DFT results

FeCr3B2 (Fmm2, orthorhombic) by TASK (remark: doubtful) -> calculated band gap Eg 0.00 eV